Calculated properties

We ran transition-state theory on HSE06-D3(BJ)//r2SCAN+rVV10 on the reaction O-H* + Ru(EtCp)2 → O-Ru(EtCp)* + EtCpH (Ru(EtCp)2 = bis(ethylcyclopentadienyl)ruthenium) at a full inhibitor layer of butanoic acid (bound by nPrCOOH + OH* → C4H7O2* + H2O; 3.4 per nm²), less one molecule per cell, on amorphous SiO2 with 4.1 OH/nm² (A = 1.45 nm², P = 10 Pa) (remark: not checked against measurements; one patch of a glass that a learned potential made; the separated products may be too high; the slab has a lower form; with estimated vibrations) and found that its E_a,des of the gaseous product at 250 °C (Arrhenius) is 0.79 eV and its log10 k_des (k_des in s⁻¹) for the gaseous product at 250 °C is 10.1.

We ran transition-state theory on r2SCAN+rVV10 on the reaction NH2* + EtSH → SEt* + NH3 (EtSH = ethanethiol) on a-Si3N4 slab terminated by NH2 (4.3 nm⁻²) and NH (4.3 nm⁻²) (A = 1.16 nm², P = 10 Pa) (remark: not checked against measurements; its edge-sharing tetrahedra may be unusually reactive; one patch of a glass that a learned potential made; the slab has a lower form) and found that its E_a,des of the gaseous product at 250 °C (Arrhenius) is 0.41 eV, its log10 of the prefactor of desorption of the gaseous product in s⁻¹ at 250 °C is 14.8 and its log10 k_des (k_des in s⁻¹) for the gaseous product at 250 °C is 10.9.